Computed values

Task: estimate the PBEsol+D3(BJ) result for a two-dimensional structure of BiSbSe3 (R3m, #160) (thickness of 2 layers).
Answer: ionization potential (IP) 5.23 eV

Q: What does hybrid DFT (HSE06) give for S4SnTi(1 1 0) (Imma, #74) (thickness t = 5.1 Å)?
A: The ionization potential (IP) is 6.66 eV.

Task: estimate the optB86b-vdW result for a two-dimensional structure of ClHf2PS2 (Pm, #6) (thickness of 2 layers) (remark: doubtful).
Answer: ionization potential (IP) 5.51 eV

Q: What does AM05 give for the (110) surface of zinc-blende InAs (F-43m) (17.2 Å film)?
A: The ionization potential (IP) is 4.76 eV.
When it is measured, the ionisation energy is 5.31 eV (single crystal, (110) face, 2.5e+15 carriers per cm³, 300 K, photoelectric emission).

Q: What does DFT (r2SCAN) give for a two-dimensional structure of S2Se2SnZr (Pm, #6) (number of layers: 1) (remark: doubtful)?
A: The ionization potential (IP) is 6.42 eV.

Task: estimate the PBE+D3(BJ) result for a sheet of Ga2SeS (R3m) (2 layers) (remark: doubtful).
Answer: ionization potential (IP) 5.95 eV

Task: estimate the DFT-PBEsol result for CdTe2Zn(1 1 0) (I-42d, #122) (thickness t = 8.9 Å).
Answer: ionization potential (IP) 5.25 eV

Q: What does DFT (r2SCAN) give for the (110) surface of NaI (Fm-3m) (11.3 Å film)?
A: The ionization potential (IP) is 5.80 eV.
Experiment gives NaI (Fm-3m) an ionisation energy of 7.3 eV (photoemission threshold).

Task: estimate the HSE06@PBE result for a (0 0 1)-oriented surface of magnesium metasilicate (MgSiO3) (Pnma, #62) (thickness t = 9.7 Å).
Answer: ionization potential (IP) 8.07 eV

Q: What does DFT-PBEsol give for β-silicon nitride(0001) (P63/m, #176) (thickness t = 7.3 Å)?
A: The ionization potential (IP) is 5.82 eV.

Task: estimate the DFT-PBEsol result for C5Ge(11-20) (P3m1, #156) (thickness t = 8.3 Å).
Answer: ionization potential (IP) 4.87 eV

Q: What does DFT-PBE give for a (11-20)-oriented surface of scandium aluminate (ScAlO3) (R-3, #148) (thickness t = 7.6 Å)?
A: The ionization potential (IP) is 6.33 eV.